Simulation summary

Calculations on HfNiSi (space group R-3m) with MACE-MPA-0 (machine-learned potential) (remark: doubtful: the cell is unstable against strain in DFT) yield an elastic constant C11 of 230.2 GPa, an elastic constant C12 of 101.3 GPa, an elastic constant C13 of 115.8 GPa, an elastic constant C33 of 187.2 GPa and an elastic constant C44 of -504.7 GPa.
With BLYP, we obtain for Zr3N2 (space group R-3c) (remark: doubtful: it includes the strain energy of another functional's geometry) a formation energy of -1.56 eV/atom.
With PET-OMat-S (machine-learned potential), we obtain for MnNi5Zn6 (space group Immm) a bulk modulus of 133 GPa.
Calculations on spinel cadmium aluminate with HSE yield a bulk modulus of 197 GPa.